Calculated properties

[HSE06] intermetallic Ag2Zn5Al [I4/mmm]: DOS within ~0.4 eV of EF = 0.247 states/eV per atom